When FeSc2BaO6 [R-3, no. 148] (shear strain of +2.25% between the [0001] and [1-100] directions) is calculated with GGA-PBEsol, the mean distance to the nearest neighbour is 1.994 Å, the shortest distance from O to its first shell of neighbours is 1.868 Å and the longest distance from O to its first shell of neighbours is 2.211 Å. When W3S4Se2 [P3m1, no. 156] is calculated with PET-OMAD-S (machine-learned potential) (remark: doubtful: it includes the strain energy of another functional's geometry), the energy of formation is -0.79 eV/atom. When V3NiS6 [R-3] is calculated with HSE (remark: doubtful), the net moment is 0.30 μB/atom. When NbSrS3 [Pm-3m, no. 221] is calculated with LDA (VWN), the density of states within about 0.2 eV of the Fermi level is 0.290 states/eV per atom. We ran HSE on Pb2BaCs2Te4 [C2/m, no. 12] (shear strain of +3.6% between the [001] and [010] directions) and found that its theoretical band gap is 1.38 eV. When Au3Co3Fe [R3m, no. 160] is calculated with r²SCAN, the theoretical band gap is 0.00 eV. When WN [Pnma] is calculated with DFT-LDA (remark: doubtful: it includes the strain energy of another functional's geometry), the energy of formation is -0.62 eV/atom. When WN (phase not stated) is measured, the formation enthalpy is -24 kJ/mol. When ordered SnS0.2Te0.8 [Imm2, no. 44] ((100)-plane biaxial strain: +3%, cell clamped out of plane) is calculated with GGA-PBEsol, the energy relative to the unstrained cell is 15.18 meV/atom and the mean in-plane stress, positive in tension is 2.474 GPa. We ran BEEF-vdW on Rh5Ni [Cmmm] and found that its theoretical band gap is 0.00 eV. When Ga2CuNiPt4 [P4/mmm, no. 123] is calculated with HSEsol, the theoretical band gap is 0.00 eV. We ran rMGGAC on Al4Ga2P3Sb3 [P-4m2, no. 115] and found that its theoretical smallest direct gap is 1.236 eV. We ran GGA-PBEsol on CuRuSc2 [Fm-3m, no. 225] and found that its energy of formation is -0.44 eV/atom. When TaBa3S6 [C2/m, no. 12] is calculated with MACE-MPA-0 (machine-learned potential), the volume is 30.5 Å³/atom. When NbVO4 [P21/m, no. 11] (shear strain of +2.25% between the [001] and [100] directions) is calculated with AM05, the net moment is 0.32 μB/atom. We ran WC on PdTa4 [I4/m, no. 87] (at a pressure of 5 GPa) and found that its density of states within about 0.2 eV of the Fermi level is 0.888 states/eV per atom. We ran GGA-PBEsol on In2Ag3Cu3 [R-3m, no. 166] (+3% (10-10) biaxial strain) (remark: doubtful) and found that its energy relative to the unstrained cell is 6.737 meV/atom. When Pd5Cu3 [C2/m] is calculated with r²SCAN, the shortest distance from Pd to another atom is 2.446 Å. When YGeTeO6 [P312, no. 149] is calculated with r²SCAN (remark: doubtful: the average over energy may be far from the value at the Fermi level itself, and can even change the other way), the density of states within about 0.2 eV of the Fermi level is 0.483 states/eV per atom. We ran HSE on ordered In0.5Ga0.5P0.5Sb0.5 [P2221, no. 17] (+1% (001) biaxial strain) and found that its theoretical smallest direct gap is 0.389 eV. We ran GGA-PBEsol on Fe-langasite Sr3Fe3Si2NbO14 (magnetic moments in a 120° arrangement) and found that its theoretical band gap is 1.21 eV. When NiIrScGe2 [I-4m2, no. 119] is calculated with PBEsol+DMFT, the largest lasting moment of a d shell in the paramagnet is 0.118 μB, the largest instantaneous moment of a d shell is 0.998 μB and the mass enhancement of the quasiparticles is 1.129. When Si8Ge3C3Sn2 [Pm, no. 6] (at a pressure of 3 GPa) is calculated with GGA-PBEsol, the volume is 17.2 Å³/atom. When CuCo4 [R-3m, no. 166] is calculated with HSE, the theoretical band gap is 0.00 eV. We ran TASK on SnBa2Se2S2 [P21/m, no. 11] and found that its theoretical band gap is 2.97 eV.